{"formula": "AcCuF6", "sg": "R-3m", "case": "(11-20) surface, 3.6 Å film", "xc": "GGA-PBEsol", "ionisation energy [eV]": 8.19}
{"formula": "KGaSe₂", "sg": "C2/c, #15", "xc": "r2SCAN meta-GGA", "harmonic mean of the directional hole effective masses [m_e]": 1.165, "Voigt–Reuss–Hill shear modulus [GPa]": 8.99, "Hill Young's modulus E_H [GPa]": 22.88, "polycrystalline Poisson's ratio ν (Hill average)": 0.273, "longitudinal sound velocity v_l (polycrystalline) [km/s]": 2.805, "aggregate shear-wave velocity V_S [km/s]": 1.568}
{"formula": "CaRuO₄", "sg": "I4₁/amd, #141", "case": "neutral native Ca interstitial, 48-atom supercell", "xc": "HSE06 hybrid DFT", "computed max. energy gap near E_F [eV]": 1.520, "computed energy of the lowest unoccupied state relative to the highest occupied state [eV]": 1.520, "net magnetic moment of the simulation cell (spin only) [Bohr magnetons]": 0.000, "highest spin magnetic moment among all atomic sites [Bohr magnetons]": 0.920}
{"formula": "HfSn₄SSe₉", "case": "As atom occupying a Se lattice site (site 2 of 9) in a sheet, 1/18 substitution", "xc": "optB86b-vdW", "remark": "doubtful", "net magnetic moment of the simulation cell (spin only) [Bohr magnetons]": 0.333, "highest spin magnetic moment among all atomic sites [Bohr magnetons]": 0.085}
{"formula": "RuNi₄Al₅(110)", "sg": "P4/mmm, #123", "case": "8.3 Å slab", "xc": "r2SCAN meta-GGA", "density of states N(E) averaged over approximately E_F ± 0.2 eV [states/eV per atom]": 0.545}
{"formula": "IrRh₃", "sg": "Pmmm, #47", "xc": "HSE06 hybrid DFT", "computed energy gap [eV]": 0.00}
{"formula": "Ti₅Te₄", "sg": "I4/m, #87", "case": "Cl atom occupying a Te lattice site, 1/12 substitution", "xc": "GGA-PBEsol", "substitution energy E_sub [eV]": 0.11}
{"formula": "Zr₂IBr₅", "sg": "Amm2, #38", "case": "S atom occupying an I lattice site, 1/4 substitution", "xc": "rVV10", "density of states N(E) averaged over approximately E_F ± 0.4 eV [states/eV per atom]": 0.433}
{"formula": "BaSrInGaO₅", "sg": "Cm, #8", "xc": "GGA-PBEsol", "energy of mixing ΔE_mix (reference states: Ba₂InGaO₅ and Sr₂InGaO₅, both in space group Ima2) [meV atom⁻¹]": 9.252}
{"formula": "Sr₂ScO₃F", "sg": "P4/nmm, #129", "xc": "HSE06 hybrid DFT", "computed direct gap E_g,dir [eV]": 5.519}
{"formula": "RbScGeBr6", "sg": "P312", "case": "Ti substituting for Sc, 1 in 6", "xc": "DD-RSH-CAM", "computed energy of the lowest unoccupied state relative to the highest occupied state [eV]": 4.604, "net magnetic moment of the simulation cell (spin only) [Bohr magnetons]": 1, "highest spin magnetic moment among all atomic sites [Bohr magnetons]": 0.924}
{"formula": "Ag₃Sn", "case": "(0001)-oriented film, thickness of about 7 Å, with substitution of the outermost Sn by Bi", "xc": "PBEsol+D3", "remark": "doubtful", "WF [eV]": 4.37}
{"formula": "InGa₂Te₃", "case": "two-dimensional structure", "xc": "HSE03", "computed max. energy gap near E_F [eV]": 2.017, "computed energy of the lowest unoccupied state relative to the highest occupied state [eV]": 2.017}
{"formula": "GeSi₂", "sg": "Pmna, #53", "case": "Co atom occupying a Si lattice site (next to 4 Si), 1/16 substitution", "xc": "SOGGA", "computed energy of the lowest unoccupied state relative to the highest occupied state [eV]": 0.000}
{"formula": "Ca2Zn2SiGe", "sg": "P-6m2", "case": "neutral Ge vacancy, 24-atom cell", "xc": "r2SCAN+SOC", "density of states N(E) averaged over approximately E_F ± 0.4 eV [states/eV per atom]": 0.330}
{"formula": "Zr₂PdGe₂(100)", "sg": "P4/mbm, #127", "case": "9.9 Å slab", "xc": "HSE06 hybrid DFT", "WF [eV]": 3.44}
{"formula": "HfVO₄(100)", "sg": "C2/m, #12", "case": "18.1 Å slab", "xc": "HSE06 hybrid DFT", "EA [eV]": 3.47}
{"formula": "CoSe₂ (cobalt diselenide)", "case": "(001)-oriented film, thickness of about 10 Å, with substitution of the outermost Se by S", "xc": "GGA-PBEsol", "WF [eV]": 5.18}
{"formula": "Nb₆WRh", "sg": "I4/mmm, #139", "xc": "rev-vdW-DF2", "remark": "doubtful: it includes the strain energy of another functional's geometry", "E_f [eV/atom]": -0.13}
{"formula": "Nb4InC2O", "sg": "P-6m2", "case": "neutral In vacancy, 32-atom cell, from the pure elements", "xc": "PET-OMat-S (machine-learned potential)", "defect formation enthalpy ΔH_f [eV]": 1.98}
{"formula": "Ba₂CaBiO₆(11-20)", "sg": "R-3, #148", "case": "6.1 Å slab", "xc": "HISS", "WF [eV]": 6.66}
{"formula": "SrNiSi₃(100)", "sg": "I4mm, #107", "case": "10.4 Å slab", "xc": "HSE06 hybrid DFT", "density of states N(E) averaged over approximately E_F ± 0.2 eV [states/eV per atom]": 0.333}
{"formula": "FeAl2", "sg": "P4/mmm", "case": "Ru substituting for Fe, 1 in 8", "xc": "HSE06 hybrid DFT", "density of states N(E) averaged over approximately E_F ± 0.4 eV [states/eV per atom]": 0.284, "degree of spin polarisation around E_F [%]": -7.07, "net magnetic moment of the simulation cell (spin only) [Bohr magnetons]": 14.28, "highest spin magnetic moment among all atomic sites [Bohr magnetons]": 2.538}
{"formula": "SrPdSi", "sg": "P2₁3, #198", "case": "Pt atom occupying a Pd lattice site, 1/16 substitution", "xc": "HSE06 hybrid DFT", "substitution energy E_sub [eV]": -0.74}